Calculated properties

According to r2SCAN meta-GGA, a sheet of SnPbBi$_{4}$Te$_{8}$ has a calculated smallest direct gap of 0.332 eV.
At the PBE0 level, Hg$_{4}$SeTe$_{3}$ (#215) (-3.6% [111] uniaxial strain, lateral dimensions fixed) (remark: doubtful: the step to a band edge, which was taken from another method's bands, may not hold here) shows a calculated smallest direct gap of 0.834 eV.